formula; space group; case; method; remark; result
F in place of one Pt atom 4.6 Å below the Pt(111) surface; -; -; r2SCAN+rVV10 on rescaled rev-vdW-DF2 geometries; the same calculation in rev-vdW-DF2 missed its lab check on pure metals; substitutional formation energy E_f (μ_F from gaseous HF minus 1/2 H₂, μ_Pt from bulk solid Pt) 2.86 eV
low-density a-InGaZnO₄ (ρ = 5.24 g/cm³); -; "O atom (bonded to 1 In, 1 Ga and 1 Zn; 3.69 Å from the defect) at an O vacancy (charge +2; the missing O was bonded to 1 Ga and 2 Zn; nearest metals Zn at 2.1 Å, Zn at 3.1 Å, Zn at 3.3 Å, Zn at 3.4 Å and In at 3.4 Å)"; HSE06 on r2SCAN geometries; "such values missed their lab check; a learned potential made the glass; includes a lasting rearrangement of the glass"; ¹⁷O QCC (C_Q) 4.73 MHz
In-substituted wurtzite Al₀.₆₇Sc₀.₃₃N (4.17% cation-site substitution); -; stress-free, one quasi-random Al30Sc16In2N48 cell, uniform polarization reversal through the layered hexagonal structure; r2SCAN+rVV10; "this method missed its lab check; real films switch at far lower fields"; "intrinsic Ec from the steepest slope of the path (forward) 13.2 MV/cm; intrinsic coercive field for backward switching, from the steepest slope of the energy path 13.5 MV/cm"
4H-SiC; P6₃mc, no. 186; P–N defect pair (P(Si)–Nᵢ), 4H polytype, charge +1, spin 1/2, on the quasi-cubic site of Si, about C1 symmetry, nucleus: Si with 1 N at 1.72 Å and 3 C at 1.84 to 1.91 Å, 2.53 Å from the atom with the most spin, mean of 2 alike; hybrid DFT (HSE06); the isotropic part lacks core polarization; "eigenvalue of A(²⁹Si) closest to zero -65.7 MHz; median-magnitude eigenvalue of A(²⁹Si) -66.5 MHz; largest-magnitude principal value of the ²⁹Si hyperfine tensor -81.4 MHz"
a-Ga₂O₃; -; "Ga atom (bonded to 6 O; to 5 O without the defect; 3.84 Å from the defect) at an O vacancy holding one H (charge -1; as H on metal; the missing O was bonded to 3 Ga; nearest metals Ga at 1.7 Å, Ga at 1.9 Å, Ga at 2.2 Å, Ga at 2.7 Å and Ga at 3.2 Å)"; DFT (r2SCAN); "such values missed their lab check; a learned potential made the glass; metals trap two of the electrons, and in HSE06 such forms are almost never as stable as charge +1"; "⁷¹Ga C_Q 28.6 MHz; EFG asymmetry parameter η 0.06"
SiO₂(101) (α-cristobalite, 4.9 NH₂/nm²); -; "band of the antisymmetric deformation of CH3 bonded to C (mixed with the scissor of CH2 bonded to C and N; antisymmetric deformation of CH3 bonded to N; 7 modes per cell) at the reacting site after the step N-H* + Hf(NEtMe)4 → N-Hf(NEtMe)3* + HNEtMe, 1.6 nm² cell"; r2SCAN+rVV10; "one of several forms of this termination; the product may have lower forms"; portion of the band attributable to the stated motion 57 %
ordinary Si-Si bond close to the interface of SiO₂ with Si₀.₅Ge₀.₅(001) coherently strained to Si; -; 1.4 Å into the Si0.5Ge0.5 from interface 1, at a site bonded to 1 Ge + 1 O + 2 Si; hybrid DFT (HSE06); "one site in one model; one charge is only metastable; this method missed its lab check; includes rebonding"; mass-weighted distortion ΔQ (+2/0) 15.3 amu^½ Å
180° domain wall on the (010) plane of Pca2_1 ZrO₂; -; with the tetragonal pattern reversed and the polar layers in register, which is locally Pbca, strained across the polar axis by 0% along a and -1.5% along b; HSE06 on r2SCAN+rVV10 geometries; not checked against measurements; "calculated bandgap (of a single domain, on the supercell's k-mesh) 5.5 eV; calculated bandgap (with the walls, on the supercell's k-mesh) 5.5 eV; valence-band edge shift with respect to the single domain 0.00 eV; conduction-band edge shift relative to a single domain -0.05 eV"